compound, space group, case, theory, result
Ti6FeGa2, P-62m, -, DFT-PBEsol, density of states N(E) averaged over approximately EF ± 0.2 eV 1.272 states/eV per atom
Ca2PdAu3In2, "P3m1, #156", -, DFT-PBEsol, density of states N(E) averaged over approximately EF ± 0.2 eV 0.473 states/eV per atom
rock-salt HgTe, "Fm-3m, #225", -, SCAN, density of states N(E) averaged over approximately EF ± 0.2 eV 0.581 states/eV per atom; mean Fermi velocity ⟨vF⟩ 8.391 10⁵ m/s
PdNb2S6, "C2/m, #12", biaxially strained by +2.4% in the (010) plane, BEEF-vdW, density of states N(E) averaged over approximately EF ± 0.2 eV 0.172 states/eV per atom
GdZnSi, P-6m2, -, PBEsol+SOC, density of states N(E) averaged over approximately EF ± 0.2 eV 0.498 states/eV per atom; highest spin moment of any atom 6.825 μB; largest absolute orbital contribution to an atom's magnetic moment 0.027 μB
LaCoAs2, "P4/nmm, #129", using the LaCoSb2 cell parameters, DFT-PBEsol, "density of states N(E) averaged over approximately EF ± 0.2 eV 0.595 states/eV per atom; near-EF spin polarization 2.69 %; highest spin moment of any atom 0.941 μB; MAE per atom (> 0 for easy axis) 0.004 meV per atom; MCA energy density (+ easy axis, − easy plane) 0.028 MJ/m³; atomic orbital magnetic moment (most magnetic element) 0.058 μB"
SrCu2O3, "Cmmm, #65", uniaxial strain ∥ [001]: +1.5%, hybrid DFT (HSE06), density of states N(E) averaged over approximately EF ± 0.2 eV 0.192 states/eV per atom
Hf2Fe3Ni4, C2/m, -, optPBE-vdW, density of states N(E) averaged over approximately EF ± 0.2 eV 1.026 states/eV per atom; near-EF spin polarization -12.64 %; highest spin moment of any atom 1.430 μB